Computed values

Crystal  System  Functional  Remark  Nitrogen–carbon bond length [Å]  Nitrogen–silicon bond length [Å]  r(N_ads–Zn_surf) [Å]  Δz above the uppermost heavy atom of the adsorbate-free surface [Å]
clean amorphous InGaZnO₄ surface  N atom (bonded to 2 C and Si, and to Zn of the surface; one of 2 alike) of intact adsorbed SiMe2(NMe2)2, coverage 0.86 per nm²  r2SCAN+rVV10  one small patch, and a learned potential made the glass  1.49  1.79  2.21  1.0